Comparing methods with experiment: density

NaBeAs (P63/mmc): calculated: DFT (PBEsol) 3.182 g/cm³; r²SCAN+rVV10 3.21 g/cm³; r2SCAN meta-GGA 3.17 g/cm³; DFT (PBE) 3.095 g/cm³; HSE06 hybrid DFT 3.16 g/cm³ | lab: 3.16 g/cm³ (Ni2In type, directly measured density)
UFe4Al8 (I4/mmm): calculated: DFT (PBEsol) 6.168 g/cm³; r2SCAN meta-GGA 5.88 g/cm³; DFT (PBE) 5.94 g/cm³ | lab: 5.85 g/cm³ (ThMn12 type); 5.83 g/cm³ (ThMn12 type)
SrHo2S4 (Pnma): calculated: r2SCAN meta-GGA 5.34 g/cm³ | lab: 5.37 g/cm³ (CaFe2O4 type, X-ray density)
WCl6 (P-3m1): calculated: r²SCAN+rVV10 3.74 g/cm³ | lab: 3.52 g/cm³
hexagonal YH3 (P-3c1): calculated: r2SCAN meta-GGA 3.99 g/cm³ | lab: 3.946 g/cm³ (hexagonal)
Na4CoO4 (P-1): calculated: DFT (PBE) 2.81 g/cm³; r²SCAN+U 2.94 g/cm³; r2SCAN meta-GGA 2.94 g/cm³ | lab: 2.87 g/cm³ (triclinic, directly measured, not X-ray density)
K2NaGaAs2 (Ibam): calculated: DFT (PBE) 3.13 g/cm³; HSE06+D3 3.51 g/cm³; r2SCAN meta-GGA 3.25 g/cm³; rev-vdW-DF2 3.26 g/cm³; DFT (PBEsol) 3.289 g/cm³ | lab: 3.25 g/cm³ (X-ray density)
KMgCl3 (Pnma): calculated: r²SCAN+rVV10 2.39 g/cm³; r2SCAN meta-GGA 2.34 g/cm³ | lab: 2.34 g/cm³ (orthorhombic perovskite, single crystal, direct density measurement)